We ran transition-state theory on rev-vdW-DF2//r2SCAN+rVV10 on the reaction RuO4 → RuO4* (between the inhibitors) at a full inhibitor layer of CF3COOH (bound by CF3COOH → C2O2F3* + ½ H2; 6.3 per nm²), less one molecule per cell, on pristine Ru(0001) (1.57 nm² cell, gas at 10 Pa) (remark: not checked against measurements; from a constrained structure, not a true saddle; the inhibitors move aside, over an unknown barrier; the top may be a constrained point on the way into the layer; with estimated vibrations) and found that its log10 of the net rate per site in s⁻¹ at 150 °C, ignoring competing reactions is -11.4, its log10 of the net rate per site in s⁻¹ at 250 °C, ignoring competing reactions is -9.1 and its log10 of the net rate per site in s⁻¹ at 350 °C, ignoring competing reactions is -7.5. When the reaction HfCp2Me2 → Hf(C5H5)2Me* + Me* (HfCp2Me2 = bis(cyclopentadienyl)dimethylhafnium) on amorphous Al2O3 with 7.2 OH per nm² (1.11 nm² cell, gas at 10 Pa) is calculated with transition-state theory on optB88-vdW//r2SCAN+rVV10 (remark: r2SCAN+rVV10 missed its lab check on sticking probabilities; includes a surface proton's move; one patch of a glass that a learned potential made; other bonds change too; the product can fall back, so it assumes a further step that takes 1 s; the slab has a lower form; with estimated vibrations), the log10 of the net rate per site in s⁻¹ at 150 °C, ignoring competing reactions is -5.7, the log10 of the net rate per site in s⁻¹ at 250 °C, ignoring competing reactions is -5.1, the log10 of the net rate per site in s⁻¹ at 350 °C, ignoring competing reactions is -4.8 and the log10 of the net rate per site in s⁻¹ at 450 °C, ignoring competing reactions is -5.1. When the reaction MoOF4 → MoF4* + O* at a full inhibitor layer of bis(dimethylamino)dimethylsilane (bound by SiMe2(NMe2)2 → SiC4H12N* + C2H6N*; 1.3 per nm²) on pristine W(110) (1.48 nm² cell, gas at 10 Pa) is calculated with transition-state theory on rev-vdW-DF2//r2SCAN+rVV10 (remark: not checked against measurements; from a constrained structure, not a true saddle; the top may be a constrained point on the way into the layer; with estimated vibrations), the log10 of the net rate per site in s⁻¹ at 250 °C, ignoring competing reactions is 4.2, the log10 of the net rate per site in s⁻¹ at 400 °C, ignoring competing reactions is 3.9 and the log10 of the net rate per site in s⁻¹ at 550 °C, ignoring competing reactions is 1.0. We ran transition-state theory on r2SCAN+rVV10 on the reaction O-H* + MoCl5 → O-MoCl4* + HCl at a full inhibitor layer of (3-aminopropyl)triethoxysilane (bound by APTES + H* → SiC7H18NO2* + C2H6O; 1.4 per nm²), less one molecule per cell, on a-SiO2 with a surface OH coverage of 4.1 per nm² (1.45 nm² cell, gas at 10 Pa) (remark: not checked against measurements; an unconfirmed saddle; one patch of a glass that a learned potential made; the separated products may be too high; the slab has a lower form; with estimated vibrations) and found that its log10 of the net rate per site in s⁻¹ at 250 °C, ignoring competing reactions is 2.4, its log10 of the net rate per site in s⁻¹ at 400 °C, ignoring competing reactions is 2.1 and its log10 of the net rate per site in s⁻¹ at 550 °C, ignoring competing reactions is 1.6. When the reaction HfCl4 → HfCl3* + Cl* at a full inhibitor layer of (dimethylamino)trimethylsilane (bound by SiMe3(NMe2) + H* → SiC3H9* + C2H7N; 2.5 per nm²) on a-HfO2 with a surface OH coverage of 6.7 per nm² (1.19 nm² cell, gas at 10 Pa) is calculated with transition-state theory on rev-vdW-DF2//r2SCAN+rVV10 (remark: not checked against measurements; a higher saddle may lie on the way; from a constrained structure, not a true saddle; one patch of a glass that a learned potential made; the product can fall back, so it assumes a further step that takes 1 s; with estimated vibrations), the log10 of the net rate per site in s⁻¹ at 150 °C, ignoring competing reactions is -4.6, the log10 of the net rate per site in s⁻¹ at 250 °C, ignoring competing reactions is -6.3 and the log10 of the net rate per site in s⁻¹ at 350 °C, ignoring competing reactions is -7.4. When the reaction AcOH → OAc* + H* (by O-H scission, opening one of the surface's Si-N bonds; AcOH = acetic acid) on non-crystalline Si3N4 with 4.3 surface NH2 and 4.3 surface NH per square nanometer (1.16 nm² cell, gas at 10 Pa) is calculated with transition-state theory on r2SCAN+rVV10 (remark: this method missed its lab check on sticking probabilities; its edge-sharing tetrahedra may be unusually reactive; one patch of a glass that a learned potential made; the product can fall back, so it assumes a further step that takes 1 s; the slab has a lower form; with estimated vibrations), the log10 of the net rate per site in s⁻¹ at 150 °C, ignoring competing reactions is 1.0, the log10 of the net rate per site in s⁻¹ at 250 °C, ignoring competing reactions is -1.9, the log10 of the net rate per site in s⁻¹ at 350 °C, ignoring competing reactions is -3.8 and the log10 of the net rate per site in s⁻¹ at 450 °C, ignoring competing reactions is -5.2. We ran transition-state theory on r2SCAN+rVV10 on the reaction Hf(NEtMe)4 → C12H31HfN4* + H* (by C-H scission; Hf(NEtMe)4 = tetrakis(ethylmethylamido)hafnium) at a full inhibitor layer of butanethiol (bound by BuSH → C4H9S* + ½ H2; 6.1 per nm²) on pristine Cu(111) (1.48 nm² cell, gas at 10 Pa) (remark: not checked against measurements; a surface atom is drawn up, over an unknown barrier; from a constrained structure, not a true saddle; the final products' energy is unknown; with estimated vibrations) and found that its log10 of the net rate per site in s⁻¹ at 150 °C, ignoring competing reactions is -37.5, its log10 of the net rate per site in s⁻¹ at 250 °C, ignoring competing reactions is -31.1 and its log10 of the net rate per site in s⁻¹ at 350 °C, ignoring competing reactions is -26.8. When the reaction MeSH → SMe* + H* (by S-H scission, on the surface's metal atoms; MeSH = methanethiol) on bare (100) face of TiN (1.16 nm² cell, gas at 10 Pa) is calculated with transition-state theory on rev-vdW-DF2//r2SCAN+rVV10 (remark: this method missed its lab check on sticking probabilities; a structure isn't fully relaxed; assumes that the H is carried off), the log10 of the net rate per site in s⁻¹ at 150 °C, ignoring competing reactions is 2.3, the log10 of the net rate per site in s⁻¹ at 250 °C, ignoring competing reactions is 1.9, the log10 of the net rate per site in s⁻¹ at 350 °C, ignoring competing reactions is 1.8 and the log10 of the net rate per site in s⁻¹ at 450 °C, ignoring competing reactions is 1.6.